DFT results

Within HISS, a regular O atom (as a self-trapping site) near the interface of SiO2 on Si3N4 (distance to interface 2 = 1.7 Å, in a-SiO2, Si coordination number 2) (remark: one site in one model; shallow levels aren't counted) is found to have a charge state stable throughout the band gap of amorphous Si3N4 of 0.00 e.